DFT results

| Formula | Space group | System | Theory | Remark | Result |
|---|---|---|---|---|---|
| tetragonal Re3Mn3In2C2 | P4mm | - | SevenNet-l3i5 (machine-learned potential) | not the ground state | E_form 0.25 eV atom⁻¹ |
| orthorhombic W2MoCrC4 | Pmm2 | Pmm2 order with 22% unlike pairs | r²SCAN | - | electronic DOS in a window of about ±0.4 eV centered on the Fermi energy 0.219 states/eV per atom; energy relative to the Pmm2 ordering with 44% unlike pairs 0.147 meV atom⁻¹ |